Computed values

compound; symmetry; method; bulk modulus B [GPa]
As2 In5 P2 Sb1; #44; DFT (PBEsol); 56